With r2SCAN, we obtain for the 193Ir Mössbauer spectrum of IrB (P63/mmc) an iridium quadrupole splitting Δ of -2.62 mm/s, a Vzz at the Ir nucleus of -17.0 ×10²¹ V/m² and an asymmetry parameter of the electric field gradient at Ir of 0.00.
Calculations on the 193Ir Mössbauer spectrum of Y4Ir2Au (#166) with r2SCAN yield an iridium quadrupole splitting Δ of 0.10 mm/s, a Vzz at the Ir nucleus of 0.64 ×10²¹ V/m² and an asymmetry parameter of the electric field gradient at Ir of 0.00.
With r2SCAN, we obtain for the 193Ir Mössbauer spectrum of SrTaIr2Al (I-4m2) an iridium quadrupole splitting Δ of -3.64 mm/s, a Vzz at the Ir nucleus of -21.9 ×10²¹ V/m² and an asymmetry parameter of the electric field gradient at Ir of 0.70.
Calculations on the 193Ir Mössbauer spectrum of C7H19Cl2IrOP2 (#7) with r²SCAN+rVV10 yield an iridium quadrupole splitting Δ of -4.07 mm/s, a Vzz at the Ir nucleus of -25.8 ×10²¹ V/m² and an asymmetry parameter of the electric field gradient at Ir of 0.35.
Calculations on the 193Ir Mössbauer spectrum of Co2Ni3Ir (#65) with r2SCAN yield an iridium quadrupole splitting Δ of -0.34 mm/s, a Vzz at the Ir nucleus of -2.20 ×10²¹ V/m² and an asymmetry parameter of the electric field gradient at Ir of 0.04.
Calculations on the 197Au Mössbauer spectrum of SrAu4In4 (#137) with r2SCAN yield a gold quadrupole splitting Δ of -1.37 mm/s, a Vzz at the Au nucleus of -12.7 ×10²¹ V/m² and an asymmetry parameter of the electric field gradient at Au of 0.32.
Calculations on the 193Ir Mössbauer spectrum of KAg2IrCl6 (#148) with r²SCAN+rVV10 yield an iridium quadrupole splitting Δ of 0.07 mm/s, a Vzz at the Ir nucleus of 0.43 ×10²¹ V/m² and an asymmetry parameter of the electric field gradient at Ir of 0.00.
With r2SCAN, we obtain for the 197Au Mössbauer spectrum of TiNb2AuN (#123) a gold quadrupole splitting Δ of -0.68 mm/s, a Vzz at the Au nucleus of -6.42 ×10²¹ V/m² and an asymmetry parameter of the electric field gradient at Au of 0.00.
Calculations on the 197Au Mössbauer spectrum of BiAuS2 (#8) with r²SCAN+rVV10 yield a gold quadrupole splitting Δ of -4.87 mm/s, a Vzz at the Au nucleus of -45.0 ×10²¹ V/m² and an asymmetry parameter of the electric field gradient at Au of 0.37.
Calculations on the 197Au Mössbauer spectrum of Ti2PtCu2AuZn2 (#115) with r2SCAN yield a gold quadrupole splitting Δ of -0.08 mm/s, a Vzz at the Au nucleus of -0.71 ×10²¹ V/m² and an asymmetry parameter of the electric field gradient at Au of 0.00.
Calculations on the 197Au Mössbauer spectrum of CaMg2Au2Al2 (R-3m) with r2SCAN yield a gold quadrupole splitting Δ of 1.93 mm/s, a Vzz at the Au nucleus of 18.2 ×10²¹ V/m² and an asymmetry parameter of the electric field gradient at Au of 0.00.
Calculations on the 197Au Mössbauer spectrum of AuSi (#12) with r2SCAN yield a gold quadrupole splitting Δ of 3.95 mm/s, a Vzz at the Au nucleus of 34.4 ×10²¹ V/m² and an asymmetry parameter of the electric field gradient at Au of 0.72.
Calculations on the 193Ir Mössbauer spectrum of Sc4CoIr2Zn (#166) with r2SCAN yield an iridium quadrupole splitting Δ of -0.26 mm/s, a Vzz at the Ir nucleus of -1.68 ×10²¹ V/m² and an asymmetry parameter of the electric field gradient at Ir of 0.00.
With r2SCAN, we obtain for the 193Ir Mössbauer spectrum of EuIr4In2Ge4 (#121) an iridium quadrupole splitting Δ of -2.44 mm/s, a Vzz at the Ir nucleus of -15.7 ×10²¹ V/m² and an asymmetry parameter of the electric field gradient at Ir of 0.18.
Calculations on the 193Ir Mössbauer spectrum of Zr2IrGa2 (#128) with r2SCAN yield an iridium quadrupole splitting Δ of 0.86 mm/s, a Vzz at the Ir nucleus of 5.59 ×10²¹ V/m² and an asymmetry parameter of the electric field gradient at Ir of 0.00.
With r2SCAN, we obtain for the 197Au Mössbauer spectrum of Ba2Pd4AuIn3 (#115) a gold quadrupole splitting Δ of 0.96 mm/s, a Vzz at the Au nucleus of 9.10 ×10²¹ V/m² and an asymmetry parameter of the electric field gradient at Au of 0.00.
With r2SCAN, we obtain for the 193Ir Mössbauer spectrum of Y2IrSn2 (#12) an iridium quadrupole splitting Δ of 2.28 mm/s, a Vzz at the Ir nucleus of 13.7 ×10²¹ V/m² and an asymmetry parameter of the electric field gradient at Ir of 0.70.
Calculations on the 193Ir Mössbauer spectrum of CsRb2IrBr6 (#59) with r²SCAN+rVV10 yield an iridium quadrupole splitting Δ of 0.17 mm/s, a Vzz at the Ir nucleus of 1.13 ×10²¹ V/m² and an asymmetry parameter of the electric field gradient at Ir of 0.05.
With r2SCAN, we obtain for the 193Ir Mössbauer spectrum of LaRhIrO6 (#163) an iridium quadrupole splitting Δ of 1.37 mm/s, a Vzz at the Ir nucleus of 8.90 ×10²¹ V/m² and an asymmetry parameter of the electric field gradient at Ir of 0.00.
Calculations on the 197Au Mössbauer spectrum of Mg6Pd2Au (#136) with r2SCAN yield a gold quadrupole splitting Δ of 1.20 mm/s, a Vzz at the Au nucleus of 11.4 ×10²¹ V/m² and an asymmetry parameter of the electric field gradient at Au of 0.07.
Calculations on the 197Au Mössbauer spectrum of Ag2AuAsTe4 (#10) with r²SCAN+rVV10 yield a gold quadrupole splitting Δ of 1.73 mm/s, a Vzz at the Au nucleus of 16.0 ×10²¹ V/m² and an asymmetry parameter of the electric field gradient at Au of 0.35.
Calculations on the 193Ir Mössbauer spectrum of Co2RuIr (#119) with r2SCAN yield an iridium quadrupole splitting Δ of -0.43 mm/s, a Vzz at the Ir nucleus of -2.78 ×10²¹ V/m² and an asymmetry parameter of the electric field gradient at Ir of 0.00.
Calculations on the 193Ir Mössbauer spectrum of BiNiIrO6 (#102) with r2SCAN yield an iridium quadrupole splitting Δ of 2.88 mm/s, a Vzz at the Ir nucleus of 18.3 ×10²¹ V/m² and an asymmetry parameter of the electric field gradient at Ir of 0.33.
With r2SCAN, we obtain for the 193Ir Mössbauer spectrum of CaIrAl2 (#63) an iridium quadrupole splitting Δ of 2.50 mm/s, a Vzz at the Ir nucleus of 16.1 ×10²¹ V/m² and an asymmetry parameter of the electric field gradient at Ir of 0.16.
Calculations on the 193Ir Mössbauer spectrum of PuRhIrGe2 (#119) with r2SCAN yield an iridium quadrupole splitting Δ of -0.53 mm/s, a Vzz at the Ir nucleus of -3.45 ×10²¹ V/m² and an asymmetry parameter of the electric field gradient at Ir of 0.06.
With r2SCAN, we obtain for the 193Ir Mössbauer spectrum of K4Rh3IrS8 (#166) an iridium quadrupole splitting Δ of 1.35 mm/s, a Vzz at the Ir nucleus of 8.75 ×10²¹ V/m² and an asymmetry parameter of the electric field gradient at Ir of 0.00.
With r2SCAN, we obtain for the 193Ir Mössbauer spectrum of CoIrSb2 (#164) an iridium quadrupole splitting Δ of -2.05 mm/s, a Vzz at the Ir nucleus of -13.3 ×10²¹ V/m² and an asymmetry parameter of the electric field gradient at Ir of 0.03.
Calculations on the 193Ir Mössbauer spectrum of IrCu2Zn2 (#15) with r2SCAN yield an iridium quadrupole splitting Δ of 1.28 mm/s, a Vzz at the Ir nucleus of 8.01 ×10²¹ V/m² and an asymmetry parameter of the electric field gradient at Ir of 0.45.
With r2SCAN, we obtain for the 193Ir Mössbauer spectrum of Ni5Ir2Ga (#69) an iridium quadrupole splitting Δ of -1.32 mm/s, a Vzz at the Ir nucleus of -8.04 ×10²¹ V/m² and an asymmetry parameter of the electric field gradient at Ir of 0.64.
With r2SCAN, we obtain for the 197Au Mössbauer spectrum of BaSrAuSi3 (#69) a gold quadrupole splitting Δ of 4.54 mm/s, a Vzz at the Au nucleus of 42.8 ×10²¹ V/m² and an asymmetry parameter of the electric field gradient at Au of 0.03.
With r2SCAN, we obtain for the 193Ir Mössbauer spectrum of Ti2Ni9Ir (#12) an iridium quadrupole splitting Δ of 1.71 mm/s, a Vzz at the Ir nucleus of 11.1 ×10²¹ V/m² and an asymmetry parameter of the electric field gradient at Ir of 0.15.
Calculations on the 193Ir Mössbauer spectrum of Fe2IrPd2Pt2 (#12) with r2SCAN yield an iridium quadrupole splitting Δ of -0.45 mm/s, a Vzz at the Ir nucleus of -2.76 ×10²¹ V/m² and an asymmetry parameter of the electric field gradient at Ir of 0.65.